crystal; space group; case; method; remark; orientationally averaged effective hole mass (harmonic average) [m_e]
Y2Si3O9; P63/mcm; -; GGA-PBE; -; 3.443
matlockite-type BaFI; #129; -0.75% uniaxial strain along [110]; GGA-PBE; doubtful; 1.007
Rb2SiF6; Fm-3m; on the lattice of K2SiF6; MS2; doubtful; 6.648
BaPbSr2Hf4O12; #139; +1% biaxial strain in the (001) plane, other dimensions held; r²SCAN; doubtful; 1.423